Calculated properties

At the harmonic transition-state theory on RPBE//rev-vdW-DF2 level, the H-transfer step from adsorbed CH3CH(CH3)CH2C(CH3)CH3 to the Ru(0001) surface, CH3CH(CH3)CH2C(CH3)CH3* → CH3CH(CH3)CHC(CH3)CH3* + H* shows a lg(k_fwd/s⁻¹) at 200 °C of 11.0, a lg(k_fwd/s⁻¹) at 300 °C of 11.4, a lg(k_fwd/s⁻¹) at 400 °C of 11.6 and a log₁₀(k_−1/s⁻¹), reverse step, per site with θ = 1 for each reacting adsorbate, T = 300 °C of 7.4.